Calculated properties

InSi5 [P4/mmm] / DFT (PBEsol) / V/N 16 Å3/atom